rev-vdW-DF2//r²SCAN+rVV10 gives the reaction Zr(HCOO)* + F* + HCOOH(g) → Zr(HCOO)2* + HF(g) at a top Zr atom (originally bonded to 6 F) on (-111) surface of β-ZrF<sub>4</sub> (1.80 nm² cell) (remark: not checked against measurements) a ligand-uptake reaction energy of 0.13 eV.

ωB97M-V//r²SCAN+rVV10 gives the reaction Zr(acac)* + Hacac(g) → Zr(acac)2* + H* (on O) at a top Zr atom (originally bonded to 6 O) on clean m-ZrO<sub>2</sub>(-111) (1.33 nm² cell) (remark: not checked against measurements; a state may be metastable; crowded by its periodic images) a ligand-uptake reaction energy of -2.33 eV.

RPBE//r²SCAN+rVV10 predicts that the reaction La* + F* + H2O(g) → La(OH)* + HF(g) at a top La atom (originally bonded to 9 F) on LaF<sub>3</sub> (0001) surface (1.33 nm² cell) (remark: not checked against measurements) has a ligand-uptake reaction energy of 0.68 eV.

ωB97M-V//r²SCAN+rVV10 gives the reaction Ge* + HCOOH(g) → Ge(HCOO)* + H* (on O) at a top Ge atom (originally bonded to 5 O) on bare rutile GeO2(110) (1.43 nm² cell) (remark: not checked against measurements; sensitive to the slab's thickness) a ligand-uptake reaction energy of -2.61 eV.

RPBE//r²SCAN+rVV10 gives the reaction Y(acac)* + F* + Hacac(g) → Y(acac)2* + HF(g) at a top Y atom (originally bonded to 3 O and 3 F) on fluorinated bixbyite Y<sub>2</sub>O<sub>3</sub>(111), F areal density 3.1 × 10¹⁴ cm⁻² (1.94 nm² cell) (remark: not checked against measurements; a state may be metastable) a ligand-uptake reaction energy of 1.47 eV.

RPBE//r²SCAN+rVV10 gives the reaction ZrH3* + F* + H2(g) → ZrH4* + HF(g) at a top Zr atom (originally bonded to 6 F) on (100) surface of β-ZrF<sub>4</sub> (1.54 nm² cell) (remark: not checked against measurements) a ligand-uptake reaction energy of 2.03 eV.

rev-vdW-DF2//r²SCAN+rVV10 predicts that the reaction AlCl2* + F* + HCl(g) → AlCl3* + HF(g) at a top Al atom (originally bonded to 5 F) on α-AlF<sub>3</sub>(11-20) (1.39 nm² cell) (remark: not checked against measurements; a state may be metastable) has a ligand-uptake reaction energy of 0.96 eV.

HSE06-D3(BJ)//r²SCAN+rVV10 predicts that the reaction InCl3* + PEt3(g) → InCl3(PEt3)* at a top In atom (originally bonded to 5 O) on clean bixbyite In<sub>2</sub>O<sub>3</sub>(111) (1.78 nm² cell) (remark: not checked against measurements; a state may be metastable; the last uptake includes an O atom's return to its site) has a ligand-uptake reaction energy of -1.58 eV.